Relaxed structures from a DFT study of these cases:
- rutile TiO2 with 1 La for Ti and 1 V for Ti in 16 formula units; lowest arrangement found, stress-free
- anatase TiO2 with 1 La for Ti and 1 V for Ti in 16 formula units; lowest arrangement found, stress-free
- α-PbO2-type TiO2 with 1 La for Ti and 1 V for Ti in 16 formula units; lowest arrangement found, stress-free

They can include metastable forms, forms that only their symmetry keeps from distorting, and reference structures, such as a clean host or a free molecule. Many lattices were held, and may come from another functional. Learned potentials proposed many of the starting structures, and made any amorphous part.

A crystal, started in the rutile structure (LaTi14VO32), loosely relaxed in PBEsol with the lattice free:
{"group": "Cm", "cell": {"a": 12.997, "b": 11.975, "c": 9.269, "beta": 134.43}, "sites": [["La", "2a", 0.4094, 0, 0.5042], ["O", "2a", 0.0176, 0.5, 0.3263], ["O", "2a", 0.0197, 0, 0.7926], ["O", "2a", 0.0392, 0, 0.3167], ["O", "2a", 0.0407, 0.5, 0.846], ["O", "2a", 0.2002, 0, 0.1638], ["O", "2a", 0.2064, 0.5, 0.6987], ["O", "2a", 0.2297, 0.5, 0.2143], ["O", "2a", 0.231, 0, 0.7029], ["O", "4b", 0.0262, 0.2486, 0.8151], ["O", "4b", 0.0352, 0.2467, 0.3113], ["O", "4b", 0.2203, 0.2485, 0.2026], ["O", "4b", 0.2328, 0.2471, 0.7061], ["O", "4b", 0.2739, 0.1255, 0.0014], ["O", "4b", 0.2783, 0.3852, 0.505], ["O", "4b", 0.2791, 0.3731, 0.0116], ["O", "4b", 0.2813, 0.1405, 0.5083], ["O", "4b", 0.4654, 0.3779, 0.9964], ["O", "4b", 0.4742, 0.3878, 0.5061], ["O", "4b", 0.4768, 0.1229, 0.0197], ["O", "4b", 0.4895, 0.1677, 0.5116], ["Ti", "2a", 0.3606, 0.5, 0.9829], ["Ti", "2a", 0.3611, 0, 0.9853], ["Ti", "4b", 0.1257, 0.3697, 0.4916], ["Ti", "4b", 0.1267, 0.1341, 0.0168], ["Ti", "4b", 0.1333, 0.1243, 0.4941], ["Ti", "4b", 0.1339, 0.3805, 0.0296], ["Ti", "4b", 0.365, 0.2498, 0.9878], ["Ti", "4b", 0.3863, 0.259, 0.5295], ["V", "2a", 0.4025, 0.5, 0.5365]]}

A crystal, started in the rutile structure (1 La, 32 O, 14 Ti and 1 V atoms), relaxed in PBEsol with the lattice free:
48
Lattice="4.6946 4.6894 5.9739 4.718 4.7131 -6.0099 -4.5728 4.5914 -5.9921" pbc="T T T"
O 1.059 8.498 -10.513
O -1.234 7.854 -9.013
O 1.641 10.685 -8.969
Ti 2.367 7.007 -7.583
Ti -2.206 6.816 -7.534
O 0.944 8.387 -7.472
O 1.477 6.062 -5.993
O 3.165 7.841 -6.021
O 1.687 10.688 -6.027
O 3.485 12.495 -6.039
Ti 0.241 4.699 -5.935
O 1.014 3.76 -4.537
O -0.799 5.546 -4.508
O 3.791 5.606 -4.511
Ti 2.45 7.094 -4.537
O 0.955 8.386 -4.538
Ti 2.477 11.517 -4.496
Ti -2.271 6.819 -4.414
O 3.873 10.263 -4.306
O 5.773 8.35 -4.077
V 0.276 4.887 -3.071
O 1.484 6.109 -3.057
Ti 4.603 4.629 -3.011
O -1.249 7.844 -2.988
O 3.301 7.947 -3.041
O 1.598 10.712 -3.036
O 6.172 10.807 -3.041
O -1.445 3.184 -2.941
Ti 4.777 9.39 -2.937
O 1.066 3.731 -2.031
O -0.763 5.551 -1.848
O 3.835 5.664 -1.532
Ti 6.997 7.017 -1.491
O 1.063 8.49 -1.504
Ti 2.576 7.204 -1.384
O 5.692 8.411 -1.445
O 3.855 10.249 -1.437
O 1.355 1.661 -0.013
O 3.11 3.408 -0.033
La 0.329 4.447 -0.035
Ti 4.546 4.62 -0.018
O 1.64 6.32 -0.044
O 3.411 7.996 0.034
Ti 9.284 9.327 -0.036
O 3.819 5.631 1.496
Ti 2.47 7.1 1.527
Ti 4.595 4.604 2.985
O 3.762 5.566 4.487

A crystal, started in the rutile structure (1 La, 32 O, 14 Ti and 1 V atoms), relaxed in r2SCAN+rVV10 with the lattice free:
48
Lattice="4.673 4.6692 5.9975 4.6938 4.6913 -6.0306 -4.5722 4.5905 -6.0146" pbc="T T T"
O 1.037 8.482 -10.552
O -1.25 7.837 -9.045
O 1.603 10.648 -8.997
Ti -2.204 6.802 -7.562
Ti 2.343 6.99 -7.61
O 0.919 8.364 -7.502
O 3.448 12.457 -6.058
Ti 0.225 4.67 -5.951
O 1.456 6.046 -6.018
O 3.13 7.823 -6.04
O 1.647 10.653 -6.047
O 1.002 3.747 -4.553
Ti 2.414 7.063 -4.562
O 0.928 8.362 -4.552
O -0.81 5.531 -4.523
O 3.764 5.589 -4.526
Ti 2.452 11.485 -4.51
Ti -2.273 6.805 -4.425
O 3.839 10.233 -4.321
O 5.74 8.308 -4.084
V 0.247 4.861 -3.07
O 1.458 6.086 -3.061
O 3.273 7.925 -3.051
O 6.136 10.773 -3.053
O -1.44 3.195 -2.958
Ti 4.584 4.628 -3.022
O -1.261 7.827 -2.995
O 1.567 10.671 -3.045
Ti 4.736 9.345 -2.949
O 1.046 3.71 -2.041
O -0.778 5.536 -1.847
O 3.804 5.643 -1.534
Ti 6.968 6.992 -1.492
O 1.04 8.471 -1.509
Ti 2.544 7.178 -1.398
O 5.662 8.383 -1.449
O 3.827 10.218 -1.444
O 1.346 1.637 -0.011
O 3.092 3.391 -0.032
La 0.337 4.43 -0.029
Ti 4.544 4.608 -0.017
O 1.613 6.318 -0.04
O 3.387 7.974 0.025
Ti 9.26 9.299 -0.034
O 3.794 5.614 1.499
Ti 2.448 7.084 1.535
Ti 4.578 4.605 2.998
O 3.74 5.553 4.503

A crystal, started in the rutile structure (1 La, 32 O, 14 Ti and 1 V atoms), relaxed in LDA with the lattice free:
48
Lattice="4.6182 4.6172 5.9376 4.6286 4.6328 -5.9573 -4.5441 4.5586 -5.9495" pbc="T T T"
O 0.994 8.405 -10.434
O -1.266 7.758 -8.939
O 1.545 10.531 -8.888
Ti -2.2 6.752 -7.491
Ti 2.3 6.929 -7.512
O 0.877 8.285 -7.41
Ti 2.357 11.458 -7.43
O 3.069 7.76 -5.971
O 1.57 10.539 -5.973
O 3.368 12.334 -5.974
Ti 0.202 4.604 -5.89
O 1.423 5.988 -5.946
O 0.979 3.697 -4.493
O -0.828 5.473 -4.468
O 3.703 5.535 -4.465
Ti 2.351 6.981 -4.502
O 0.886 8.283 -4.499
Ti 2.416 11.374 -4.475
Ti -2.253 6.761 -4.397
O 3.775 10.12 -4.278
O 5.666 8.205 -4.01
Ti 4.543 4.59 -2.981
V 0.207 4.785 -3.039
O 1.417 6.026 -3.019
O -1.267 7.746 -2.95
O 3.211 7.853 -3.012
O 1.512 10.557 -3.008
O 6.038 10.669 -3.014
O -1.421 3.191 -2.933
Ti 4.659 9.245 -2.894
O 1.029 3.653 -2.018
O -0.793 5.472 -1.803
O 3.736 5.582 -1.512
O 1.002 8.397 -1.483
Ti 2.484 7.096 -1.39
O 5.588 8.287 -1.426
O 3.763 10.112 -1.41
O 1.307 1.611 -0.01
O 3.036 3.347 -0.015
La 0.347 4.363 -0.018
Ti 4.507 4.584 -0.006
O 1.551 6.264 -0.03
O 3.331 7.886 0.027
Ti 9.156 9.219 -0.018
O 3.731 5.556 1.49
Ti 2.393 7.011 1.523
Ti 4.54 4.573 2.974
O 3.685 5.505 4.456

A crystal, started in the columbite structure (1 La, 32 O, 14 Ti and 1 V atoms), loosely relaxed in PBEsol with the lattice free:
48
Lattice="4.6086 5.5491 -0.0363 4.5917 -5.5351 -0.0462 0.089 -0.0088 -9.8653" pbc="T T T"
O 3.923 -0.458 -9.847
O 3.483 -3.522 -9.598
O 8.245 -0.734 -9.532
O 3.419 2.111 -9.493
Ti 4.63 -4.588 -8.661
Ti 6.993 -1.813 -8.661
La 2.413 -1.567 -8.655
Ti 4.747 0.982 -8.683
O 5.895 -3.42 -7.876
O 5.654 -0.717 -7.893
O 5.855 2.051 -7.743
O 0.839 -0.48 -7.569
O 3.527 0.544 -7.159
O 8.056 0.664 -7.041
O 3.359 3.402 -7.017
O 3.525 -2.242 -6.738
Ti 4.675 -0.975 -6.162
Ti 2.291 1.723 -6.203
Ti 6.973 1.792 -6.153
Ti 4.531 4.584 -6.116
O 5.924 -2.133 -5.377
O 5.664 0.652 -5.362
O 5.874 3.486 -5.354
O 1.056 0.698 -5.291
O 3.588 -0.643 -4.557
O 3.38 2.12 -4.607
O 3.355 -3.432 -4.458
O 8.128 -0.627 -4.535
Ti 2.298 -1.757 -3.772
Ti 6.938 -1.843 -3.767
Ti 4.654 1.011 -3.782
Ti 4.617 -4.546 -3.684
O 5.919 2.113 -2.997
O 5.891 -3.445 -2.886
O 1.084 -0.664 -2.878
O 5.69 -0.643 -2.9
O 3.607 0.698 -2.17
O 3.492 -2.028 -2.096
O 8.216 0.661 -2.137
O 3.333 3.393 -2.091
V 4.712 -1.032 -1.373
Ti 2.385 1.699 -1.26
Ti 6.887 1.768 -1.324
Ti 4.582 4.557 -1.299
O 5.768 3.313 -0.729
O 5.814 -2.091 -0.536
O 5.801 0.661 -0.46
O 1.135 0.538 -0.293

A crystal, started in the columbite structure (1 La, 32 O, 14 Ti and 1 V atoms), loosely relaxed in PBEsol with the lattice free:
48
Lattice="4.6193 5.5341 -0.0333 4.6182 -5.5331 -0.0393 0.0784 -0.0056 -9.8374" pbc="T T T"
O 3.414 -3.415 -9.504
O 8.239 -0.644 -9.481
O 3.591 -0.622 -9.398
O 3.414 2.112 -9.349
Ti 4.663 -4.526 -8.652
Ti 2.319 -1.821 -8.693
Ti 6.973 -1.744 -8.651
Ti 4.716 1.009 -8.633
O 5.953 -3.427 -7.891
O 5.702 -0.651 -7.76
O 1.16 -0.629 -7.84
O 5.969 2.121 -7.764
O 8.264 0.703 -7.082
O 3.452 -2.047 -7.002
O 3.698 0.63 -6.991
O 3.403 3.452 -6.978
Ti 2.432 1.746 -6.282
Ti 4.775 4.532 -6.278
V 4.582 -1.034 -6.217
Ti 6.957 1.668 -6.115
O 5.686 -2.19 -5.663
O 1.253 0.702 -5.354
O 5.987 3.364 -5.396
O 5.803 0.518 -5.229
O 8.537 -0.487 -4.811
O 3.639 -0.726 -4.626
O 3.446 2.029 -4.648
O 3.411 -3.438 -4.533
Ti 4.752 -4.558 -3.812
La 6.94 -1.553 -3.755
Ti 2.316 -1.82 -3.7
Ti 4.548 0.985 -3.632
O 1.071 -0.709 -2.878
O 5.88 2.123 -2.918
O 5.829 -3.492 -2.793
O 5.379 -0.469 -2.662
O 8.108 0.535 -2.228
O 3.323 -2.167 -2.068
O 3.415 0.674 -2.057
O 3.494 3.315 -1.818
Ti 6.93 1.718 -1.327
Ti 4.493 -1 -1.164
Ti 2.284 1.797 -1.152
Ti 4.613 4.588 -1.239
O 5.851 -2.065 -0.409
O 1.001 0.671 -0.385
O 5.653 0.703 -0.377
O 5.89 3.428 -0.434

A crystal, started in the columbite structure (1 La, 32 O, 14 Ti and 1 V atoms), loosely relaxed in PBEsol with the lattice free:
48
Lattice="4.5984 5.5354 -0.0398 4.6085 -5.5437 -0.0433 0.0897 -0.0032 -9.8549" pbc="T T T"
O 8.161 -0.55 -9.65
O 3.465 -0.675 -9.452
O 3.379 2.163 -9.454
O 3.573 -3.304 -9.174
Ti 6.918 -1.735 -8.784
Ti 4.749 -4.564 -8.641
Ti 2.366 -1.812 -8.558
Ti 4.543 0.99 -8.557
O 5.988 -3.419 -7.819
O 5.699 -0.742 -7.78
O 5.902 2.047 -7.824
O 1.046 -0.674 -7.727
O 8.23 0.598 -7.057
O 3.572 0.614 -6.955
O 3.488 3.453 -7.028
O 3.35 -2.124 -6.895
Ti 7.003 1.688 -6.263
Ti 4.669 -1.023 -6.166
V 4.633 4.475 -6.233
Ti 2.331 1.774 -6.139
O 5.806 3.47 -5.498
O 1.14 0.599 -5.398
O 5.713 0.624 -5.384
O 5.938 -2.133 -5.337
O 8.255 -0.721 -4.741
O 3.405 -3.468 -4.601
O 3.639 -0.678 -4.567
O 3.364 2.112 -4.555
Ti 4.739 -4.553 -3.846
Ti 4.628 0.973 -3.801
Ti 2.376 -1.804 -3.742
Ti 6.967 -1.738 -3.709
O 5.784 2.227 -3.201
O 5.922 -3.379 -2.942
O 1.231 -0.671 -2.903
O 5.761 -0.565 -2.798
O 8.415 0.408 -2.441
O 3.423 -2.041 -2.196
O 3.597 0.702 -2.082
O 3.383 3.398 -2.083
La 6.935 1.545 -1.271
Ti 2.327 1.799 -1.276
Ti 4.694 4.562 -1.329
Ti 4.525 -0.931 -1.214
O 5.833 -2.114 -0.467
O 1.014 0.715 -0.428
O 5.791 3.495 -0.334
O 5.37 0.452 -0.189

A crystal, started in the columbite structure (1 La, 32 O, 14 Ti and 1 V atoms), relaxed in PBEsol with the lattice free:
48
Lattice="4.6297 5.5549 -0.035 4.5815 -5.5151 -0.0422 0.0834 -0.0064 -9.8695" pbc="T T T"
O 8.624 -0.379 -9.773
O 3.5 2.003 -9.651
O 3.412 -3.429 -9.452
O 3.644 -0.723 -9.467
Ti 2.355 -1.813 -8.66
La 7.031 -1.55 -8.736
Ti 4.644 -4.561 -8.556
Ti 4.602 0.937 -8.579
O 1.086 -0.716 -7.787
O 5.89 2.113 -7.835
O 5.872 -3.471 -7.741
O 5.455 -0.491 -7.6
O 8.137 0.587 -7.149
O 3.35 -2.157 -6.995
O 3.48 0.671 -6.98
O 3.53 3.324 -6.729
Ti 6.87 1.814 -6.204
Ti 4.516 -0.996 -6.119
Ti 2.333 1.806 -6.099
Ti 4.701 4.553 -6.129
O 5.946 3.399 -5.35
O 5.856 -2.072 -5.317
O 1.057 0.651 -5.31
O 5.669 0.715 -5.306
O 3.365 -3.428 -4.574
O 8.188 -0.618 -4.563
O 3.546 -0.629 -4.483
O 3.374 2.107 -4.443
Ti 4.623 -4.54 -3.751
Ti 2.373 -1.834 -3.683
Ti 6.923 -1.738 -3.75
Ti 4.668 1.01 -3.709
O 5.942 -3.458 -2.922
O 1.11 -0.667 -2.934
O 5.658 -0.642 -2.887
O 5.892 2.1 -2.832
O 8.234 0.718 -2.166
O 3.345 -2.134 -2.086
O 3.555 0.694 -2.069
O 3.384 3.454 -2.069
Ti 4.721 4.507 -1.402
Ti 4.6 -1.006 -1.267
V 2.339 1.731 -1.303
Ti 6.953 1.721 -1.218
O 5.732 -2.266 -0.707
O 1.338 0.677 -0.51
O 5.922 3.383 -0.456
O 5.747 0.519 -0.317

A crystal, started in the columbite structure (1 La, 32 O, 14 Ti and 1 V atoms), loosely relaxed in r2SCAN+rVV10 with the lattice free:
48
Lattice="4.6259 5.5561 -0.0349 4.583 -5.5206 -0.0415 0.0824 -0.006 -9.8833" pbc="T T T"
O 8.622 -0.376 -9.795
O 3.501 2.006 -9.668
O 3.417 -3.428 -9.467
O 3.643 -0.722 -9.478
Ti 2.353 -1.817 -8.669
La 7.031 -1.544 -8.745
Ti 4.651 -4.56 -8.573
Ti 4.593 0.935 -8.592
O 1.086 -0.715 -7.799
O 5.883 2.113 -7.844
O 5.865 -3.473 -7.747
O 5.452 -0.485 -7.6
O 8.132 0.58 -7.163
O 3.351 -2.166 -7.005
O 3.468 0.666 -6.992
O 3.536 3.318 -6.738
Ti 6.872 1.804 -6.219
Ti 4.515 -1.001 -6.125
Ti 2.333 1.805 -6.104
Ti 4.7 4.549 -6.136
O 5.94 3.394 -5.353
O 5.854 -2.08 -5.322
O 1.059 0.648 -5.315
O 5.669 0.71 -5.309
O 3.37 -3.427 -4.584
O 8.183 -0.619 -4.57
O 3.541 -0.627 -4.491
O 3.376 2.111 -4.449
Ti 4.62 -4.543 -3.756
Ti 6.922 -1.742 -3.751
Ti 2.369 -1.834 -3.69
Ti 4.667 1.01 -3.716
O 5.938 -3.459 -2.923
O 1.113 -0.665 -2.934
O 5.659 -0.64 -2.888
O 5.884 2.105 -2.834
O 8.228 0.712 -2.173
O 3.346 -2.14 -2.093
O 3.548 0.69 -2.072
O 3.382 3.452 -2.07
Ti 4.72 4.506 -1.402
Ti 4.6 -1.016 -1.269
V 2.34 1.727 -1.307
Ti 6.952 1.719 -1.221
O 5.723 -2.276 -0.703
O 1.344 0.677 -0.507
O 5.916 3.379 -0.453
O 5.749 0.516 -0.319

A crystal, started in the columbite structure (1 La, 32 O, 14 Ti and 1 V atoms), loosely relaxed in LDA with the lattice free:
48
Lattice="4.591 5.4922 -0.0326 4.5473 -5.4563 -0.0447 0.0835 -0.0108 -9.7973" pbc="T T T"
O 8.548 -0.383 -9.713
O 3.47 1.981 -9.583
O 3.392 -3.391 -9.386
O 3.622 -0.716 -9.394
La 6.974 -1.53 -8.67
Ti 2.336 -1.805 -8.593
Ti 4.632 -4.514 -8.521
Ti 4.562 0.921 -8.516
O 5.847 2.093 -7.784
O 5.831 -3.431 -7.685
O 1.076 -0.708 -7.736
O 5.419 -0.48 -7.534
O 8.077 0.571 -7.107
O 3.324 -2.143 -6.943
O 3.448 0.649 -6.929
O 3.502 3.275 -6.678
Ti 6.83 1.776 -6.17
Ti 4.478 -0.982 -6.066
Ti 2.321 1.793 -6.051
Ti 4.667 4.511 -6.088
O 5.809 -2.059 -5.276
O 1.048 0.638 -5.275
O 5.62 0.697 -5.266
O 5.899 3.357 -5.315
O 3.337 -3.394 -4.547
O 8.125 -0.614 -4.533
O 3.519 -0.621 -4.441
O 3.342 2.085 -4.404
Ti 4.591 -4.5 -3.729
Ti 2.346 -1.834 -3.662
Ti 6.869 -1.729 -3.721
Ti 4.626 0.984 -3.68
O 5.897 -3.423 -2.903
O 1.104 -0.654 -2.917
O 5.612 -0.635 -2.861
O 5.846 2.08 -2.812
O 8.171 0.698 -2.154
O 3.317 -2.121 -2.066
O 3.524 0.679 -2.049
O 3.352 3.402 -2.05
Ti 4.684 4.457 -1.394
Ti 4.557 -0.987 -1.255
V 2.313 1.719 -1.288
Ti 6.901 1.704 -1.212
O 5.69 -2.25 -0.707
O 1.316 0.669 -0.477
O 5.875 3.342 -0.453
O 5.699 0.512 -0.311
